HfBa₂F₈ (Pnma, No. 62) / r²SCAN / ∂Eg/∂p 28.1 meV/GPa / calculated band gap volume deformation potential -1.49 eV / calculated aV (lowest direct gap) -1.55 eV / modulus of hydrostatic compression 53.1 GPa
BiGaNi₂Zr₂ (I4̄2d, No. 122) / r²SCAN / ∂Eg/∂p 6.1 meV/GPa / calculated band gap volume deformation potential -0.77 eV / calculated aV (lowest direct gap) -0.77 eV / modulus of hydrostatic compression 127 GPa
B1 CaSe / r2SCAN+rVV10 / ∂Eg/∂p -44.8 meV/GPa / calculated band gap volume deformation potential 2.41 eV / calculated aV (lowest direct gap) 1.45 eV / modulus of hydrostatic compression 53.8 GPa; vs experiment: bulk modulus = 51 GPa
VSiO₃ (C2/c, No. 15) / r2SCAN+U / ∂Eg/∂p 11.6 meV/GPa / calculated band gap volume deformation potential -1.68 eV / calculated aV (lowest direct gap) -1.82 eV / d ln μ/d ln V of the magnetic moment μ 0.18 / modulus of hydrostatic compression 145 GPa
MnCaGe (P4/nmm, No. 129) / r²SCAN / ∂Eg/∂p -30.1 meV/GPa / calculated band gap volume deformation potential 1.70 eV / calculated aV (lowest direct gap) 1.65 eV / d ln μ/d ln V of the magnetic moment μ 0.33 / modulus of hydrostatic compression 56.5 GPa
C₄H₆BCrF₅N₂ (C2/c, No. 15) / r2SCAN+rVV10 / ∂Eg/∂p -51.6 meV/GPa / calculated band gap volume deformation potential 0.69 eV / calculated aV (lowest direct gap) 0.70 eV / d ln μ/d ln V of the magnetic moment μ 0.03 / modulus of hydrostatic compression 13.4 GPa
NiPd2F9 (P321) / r2SCAN+U / ∂Eg/∂p 4.0 meV/GPa / calculated band gap volume deformation potential -0.09 eV / calculated aV (lowest direct gap) -0.33 eV / d ln μ/d ln V of the magnetic moment μ -0.20 / modulus of hydrostatic compression 23.4 GPa
V₂BaSiO₈ (C2/m, No. 12) / r²SCAN / ∂Eg/∂p 37.3 meV/GPa / calculated band gap volume deformation potential -2.10 eV / calculated aV (lowest direct gap) -2.17 eV / modulus of hydrostatic compression 56.4 GPa
Fe₇Ca₂O₁₁ (C2/m, No. 12) / r2SCAN+U / ∂Eg/∂p -8.2 meV/GPa / calculated band gap volume deformation potential 1.37 eV / calculated aV (lowest direct gap) 0.48 eV / d ln μ/d ln V of the magnetic moment μ 0.12 / modulus of hydrostatic compression 167 GPa
Cs₂S₂ (Immm, No. 71) / r2SCAN+rVV10 / ∂Eg/∂p 23.2 meV/GPa / calculated band gap volume deformation potential -0.32 eV / calculated aV (lowest direct gap) -1.06 eV / modulus of hydrostatic compression 13.9 GPa
In₂Co₂O₇ (I4₁/amd, No. 141) / r2SCAN+U / ∂Eg/∂p -4.4 meV/GPa / calculated band gap volume deformation potential 0.97 eV / calculated aV (lowest direct gap) 0.97 eV / d ln μ/d ln V of the magnetic moment μ 1.75 / modulus of hydrostatic compression 222 GPa
MgZn3Se4 (I-42m) / r²SCAN / ∂Eg/∂p 70.2 meV/GPa / calculated band gap volume deformation potential -4.27 eV / calculated aV (lowest direct gap) -4.27 eV / modulus of hydrostatic compression 60.8 GPa